Computed values

Calculations on gold at the bismuth position in rhombohedral bismuth selenide (R-3m, no. 166) with HSE06 yield an Au–Se nearest-neighbour bond length for charge +2 of 2.50 angstrom, a magnitude of the Au displacement from its lattice site for defect charge +2 of 0.37 angstrom, an Au–Se nearest-neighbour bond length for charge -2 of 2.52 angstrom and a magnitude of the Au displacement from its lattice site for defect charge -2 of 1.23 angstrom.